{"compound": "La3B2N4", "system": "(100) surface slab, around 7 angstroms thick, outermost lanthanum swapped out for cerium", "method": "PBEsol+D3(BJ)", "electron work function [eV]": 2.83}
{"compound": "ordered Ba0.5Ca0.5", "space_group": "P4/nmm", "method": "HISS", "theoretical band-gap energy [eV]": 0.00}
{"compound": "CaLa2Pt2(100) surface", "space_group": "P4/mbm", "system": "7.9-Å-thick slab", "method": "DFT-HSE06", "electron work function [eV]": 2.69}
{"compound": "L12 VCo3", "system": "As on the Co site, substituted fraction x = 1/24", "method": "DFT-r2SCAN", "ΔE_sub [eV]": -0.41}
{"compound": "h-boron nitride", "space_group": "P6_3/mmc", "system": "2D slab, N = 3 layers", "method": "r²SCAN+rVV10", "electron affinity [eV]": 1.17, "lab value": "BN (cubic, F-43m): electron affinity -0.3 eV"}
{"compound": "La2Rh4Ga3Al", "space_group": "P-4m2", "system": "neutral Rh vacancy (site 3 of 3), 30-atom cell, from the pure elements", "method": "AM05", "remark": "doubtful: it includes the strain energy of another functional's geometry", "ΔEf [eV]": 1.82}
{"compound": "AcPtI", "system": "Br on the I site in a sheet, 25% Br substitution", "method": "revTPSS", "remark": "doubtful", "ionization potential [eV]": 4.63}
{"compound": "ScAuIn(11-20) surface", "space_group": "P-6m2", "system": "7.0-Å-thick slab", "method": "DFT-r2SCAN", "electron work function [eV]": 4.18}